{"formula": "MgPdAu₄", "sg": "C2/m, no. 12", "xc": "r2SCAN", "modulus of rigidity [GPa]": 33, "E-modulus [GPa]": 93}
{"formula": "YTiSi", "sg": "P4/nmm, no. 129", "xc": "r2SCAN", "modulus of rigidity [GPa]": 61, "E-modulus [GPa]": 150}
{"formula": "Y₂NiRu₃", "sg": "R3̄m, no. 166", "xc": "r2SCAN", "modulus of rigidity [GPa]": 51, "E-modulus [GPa]": 140}
{"formula": "Mn₃Al₂B₂", "sg": "Cmmm, no. 65", "xc": "r2SCAN", "modulus of rigidity [GPa]": 98, "E-modulus [GPa]": 231}
{"formula": "Mg₈Pt₂Sn", "sg": "C2/m, no. 12", "xc": "r2SCAN", "modulus of rigidity [GPa]": 26, "E-modulus [GPa]": 69}
{"formula": "Cs₂LiTlF₆", "sg": "Fm3̄m, no. 225", "xc": "r2SCAN", "modulus of rigidity [GPa]": 13, "E-modulus [GPa]": 36}
{"formula": "DyScSb", "sg": "P4/nmm", "xc": "r2SCAN", "modulus of rigidity [GPa]": 47, "E-modulus [GPa]": 117}
{"formula": "β-ZrSi", "sg": "Cmcm", "xc": "r2SCAN", "modulus of rigidity [GPa]": 98, "E-modulus [GPa]": 242}
{"formula": "MnCoRhGa", "sg": "F-43m", "xc": "r2SCAN", "modulus of rigidity [GPa]": 83, "E-modulus [GPa]": 214}
{"formula": "TaAu₄", "sg": "I4/mmm, no. 139", "xc": "PBEsol", "modulus of rigidity [GPa]": 41, "E-modulus [GPa]": 115}
{"formula": "TaMn₂B₄", "sg": "Immm, no. 71", "xc": "r2SCAN", "modulus of rigidity [GPa]": 217, "E-modulus [GPa]": 511}
{"formula": "Pt₃Pb₂Se₂", "sg": "Cmcm, no. 63", "xc": "r2SCAN+rVV10", "modulus of rigidity [GPa]": 17, "E-modulus [GPa]": 48}
{"formula": "Y₄Al₄O₁₁", "sg": "P1, no. 1", "xc": "r2SCAN", "modulus of rigidity [GPa]": 114, "E-modulus [GPa]": 283}
{"formula": "BaZrSi3O9", "sg": "P-6c2", "xc": "r2SCAN", "modulus of rigidity [GPa]": 51, "E-modulus [GPa]": 133}
{"formula": "ordered AlAs₀.₅P₀.₅", "sg": "I4̄2d, no. 122", "xc": "r2SCAN+rVV10", "modulus of rigidity [GPa]": 48, "E-modulus [GPa]": 121}
{"formula": "RbSbS₃", "sg": "P2₁, no. 4", "xc": "r2SCAN+rVV10", "modulus of rigidity [GPa]": 11, "E-modulus [GPa]": 27}
{"formula": "ordered Ge₀.₅Si₀.₅O₂", "sg": "C222₁, no. 20", "xc": "r2SCAN", "modulus of rigidity [GPa]": 33, "E-modulus [GPa]": 63}
{"formula": "ZrTa₂Se₆", "sg": "C2/m, no. 12", "xc": "r2SCAN+rVV10", "modulus of rigidity [GPa]": 28, "E-modulus [GPa]": 68}
{"formula": "NaCl-type manganese mononitride", "xc": "r2SCAN", "modulus of rigidity [GPa]": 130, "E-modulus [GPa]": 322}
{"formula": "CsBaPS4", "sg": "Pnma", "xc": "r2SCAN", "modulus of rigidity [GPa]": 10, "E-modulus [GPa]": 27}
{"formula": "Co₃Ni", "sg": "Pm3̄m, no. 221", "xc": "r2SCAN+rVV10", "modulus of rigidity [GPa]": 92, "E-modulus [GPa]": 243}
{"formula": "cristobalite-type BPO4", "sg": "I-4", "xc": "r2SCAN+rVV10", "modulus of rigidity [GPa]": 67, "E-modulus [GPa]": 150}
{"formula": "Fe6Zn", "sg": "R-3m", "xc": "r2SCAN", "modulus of rigidity [GPa]": 64, "E-modulus [GPa]": 170}
{"formula": "Sr6HfO8", "sg": "Fm-3m", "xc": "r2SCAN+rVV10", "modulus of rigidity [GPa]": 61, "E-modulus [GPa]": 150}
{"formula": "cubic antiperovskite Sr₃BiN", "xc": "r2SCAN", "modulus of rigidity [GPa]": 40, "E-modulus [GPa]": 94}
{"formula": "K₃Ca₂SbO₆", "sg": "C2/m, no. 12", "xc": "r2SCAN", "modulus of rigidity [GPa]": 48, "E-modulus [GPa]": 119}
{"formula": "MoSi2-type OsAl₂", "xc": "r2SCAN", "modulus of rigidity [GPa]": 157, "E-modulus [GPa]": 376}
{"formula": "Pt₅AlSb", "sg": "P4/mmm, no. 123", "xc": "r2SCAN", "modulus of rigidity [GPa]": 70.9, "E-modulus [GPa]": 190}
{"formula": "Nd₂Co₃Al₉", "sg": "Cmcm, no. 63", "xc": "r2SCAN", "modulus of rigidity [GPa]": 78, "E-modulus [GPa]": 191}
{"formula": "GaTiN₂", "sg": "P4/mmm, no. 123", "xc": "r2SCAN", "modulus of rigidity [GPa]": 143, "E-modulus [GPa]": 359}
{"formula": "Na₂GaH₅", "sg": "I4₁/amd, no. 141", "xc": "r2SCAN", "modulus of rigidity [GPa]": 11, "E-modulus [GPa]": 27}
{"formula": "SrCuSn₂", "sg": "Cmcm, no. 63", "xc": "r2SCAN", "modulus of rigidity [GPa]": 29, "E-modulus [GPa]": 74}